According to r²SCAN+U, Cu₃SnO₄ (copper tin oxide) [I4̄2m, #121] has a mean Cu Bader volume of 12.5 Å3, a mean Sn Bader volume of 12.9 Å3 and a mean O Bader volume of 13.0 Å3.

According to r²SCAN+rVV10, Li₂SrPbSb₂ (lithium strontium lead antimonide) [P3̄m1, #164] has a mean Li Bader volume of 4.0 Å3, a mean Sr Bader volume of 21.3 Å3, a mean Pb Bader volume of 30.1 Å3 and a mean Sb Bader volume of 49.4 Å3.

According to r²SCAN+U+rVV10, BaMnBr₆ (barium manganese bromide) [C2/c, #15] has a mean Ba Bader volume of 26.3 Å3, a mean Mn Bader volume of 9.8 Å3 and a mean Br Bader volume of 34.7 Å3.

According to r2SCAN, SrZnV₂O₇ (strontium zinc vanadium oxide) [P2₁/c, #14] has a mean Sr Bader volume of 16.3 Å3, a mean Zn Bader volume of 9.9 Å3, a mean V Bader volume of 7.5 Å3 and a mean O Bader volume of 15.2 Å3.

At the r2SCAN level, CuAu8Ga2 [C2/m] shows a mean Cu Bader volume of 11.4 Å3, a mean Au Bader volume of 20.0 Å3 and a mean Ga Bader volume of 13.6 Å3.

According to r2SCAN, CaWB₄ (calcium tungsten boride) [Pbam, #55] has a mean Ca Bader volume of 10.9 Å3, a mean W Bader volume of 13.6 Å3 and a mean B Bader volume of 9.7 Å3.

According to r2SCAN, Pd₄PtIn₅ intermetallic [P4/mmm, #123] has a mean Pd Bader volume of 18.5 Å3, a mean Pt Bader volume of 20.9 Å3 and a mean In Bader volume of 16.0 Å3.

According to r2SCAN, Sc₆PdP₂S₃ [C2/m, #12] has a mean Sc Bader volume of 10.7 Å3, a mean Pd Bader volume of 27.8 Å3, a mean P Bader volume of 26.8 Å3 and a mean S Bader volume of 25.2 Å3.

According to r2SCAN, Ti₂V₃Ru intermetallic [R3̄m, #166] has a mean Ti Bader volume of 11.4 Å3, a mean V Bader volume of 14.2 Å3 and a mean Ru Bader volume of 23.1 Å3.

According to r²SCAN+U+rVV10, K₂Ni(CO₃)₂·4H₂O [P2₁/c, #14] has a mean K Bader volume of 18.9 Å3, a mean Ni Bader volume of 8.9 Å3, a mean H Bader volume of 1.6 Å3, a mean C Bader volume of 3.4 Å3 and a mean O Bader volume of 15.9 Å3.

According to r²SCAN+U+rVV10, Cu₂FeCl₆ (copper iron chloride) [Ima2, #46] has a mean Cu Bader volume of 12.9 Å3, a mean Fe Bader volume of 11.0 Å3 and a mean Cl Bader volume of 29.7 Å3.

According to r²SCAN+rVV10, Bi₃InSn₂Se₈ (bismuth indium tin selenide) [C2/m, #12] has a mean Bi Bader volume of 23.8 Å3, a mean In Bader volume of 17.4 Å3, a mean Sn Bader volume of 25.8 Å3 and a mean Se Bader volume of 31.9 Å3.

At the r²SCAN+U level, BiMgCoO₅ (bismuth magnesium cobalt oxide) [P2₁/c, #14] shows a mean Bi Bader volume of 14.1 Å3, a mean Mg Bader volume of 4.8 Å3, a mean Co Bader volume of 9.2 Å3 and a mean O Bader volume of 15.6 Å3.

According to r2SCAN, La2IrPdAg [P4/nmm] has a mean La Bader volume of 22.2 Å3, a mean Ir Bader volume of 31.2 Å3, a mean Pd Bader volume of 25.5 Å3 and a mean Ag Bader volume of 19.9 Å3.

At the r²SCAN+U level, Ca₃LaCr₂Ti₂O₁₂ [P1, #1] shows a mean Ca Bader volume of 11.4 Å3, a mean La Bader volume of 16.6 Å3, a mean Cr Bader volume of 7.0 Å3, a mean Ti Bader volume of 6.6 Å3 and a mean O Bader volume of 12.1 Å3.

At the r2SCAN level, BaAu₁₁ intermetallic [I4₁/amd, #141] shows a mean Ba Bader volume of 25.0 Å3 and a mean Au Bader volume of 19.8 Å3.

According to r²SCAN+rVV10, KCdPS₄ [P2₁/m, #11] has a mean K Bader volume of 21.2 Å3, a mean Cd Bader volume of 16.8 Å3, a mean P Bader volume of 9.7 Å3 and a mean S Bader volume of 29.3 Å3.

At the r2SCAN level, Rh₆Ge₂Si [P6̄2m, #189] shows a mean Rh Bader volume of 15.5 Å3, a mean Ge Bader volume of 12.2 Å3 and a mean Si Bader volume of 9.0 Å3.

According to r2SCAN, Ag₄Au₅ intermetallic [I4/mmm, #139] has a mean Ag Bader volume of 16.3 Å3 and a mean Au Bader volume of 18.5 Å3.

According to r2SCAN, Ti4AlCO2 [P63/mmc] has a mean Ti Bader volume of 9.7 Å3, a mean Al Bader volume of 19.7 Å3, a mean C Bader volume of 11.7 Å3 and a mean O Bader volume of 10.8 Å3.

At the r2SCAN level, KCuTiSe3 [P21/m] shows a mean K Bader volume of 21.4 Å3, a mean Cu Bader volume of 13.2 Å3, a mean Ti Bader volume of 9.8 Å3 and a mean Se Bader volume of 31.8 Å3.

At the r2SCAN level, RhPt₂Ge₄ (rhodium platinum germanide) [R3̄m, #166] shows a mean Rh Bader volume of 17.4 Å3, a mean Pt Bader volume of 20.9 Å3 and a mean Ge Bader volume of 15.3 Å3.

At the r2SCAN level, Ti₃NiRu₂ intermetallic [P4/mmm, #123] shows a mean Ti Bader volume of 9.5 Å3, a mean Ni Bader volume of 16.5 Å3 and a mean Ru Bader volume of 19.9 Å3.

According to r2SCAN, Y₃Cu₉Zn₂ intermetallic [Immm, #71] has a mean Y Bader volume of 15.2 Å3, a mean Cu Bader volume of 16.1 Å3 and a mean Zn Bader volume of 15.1 Å3.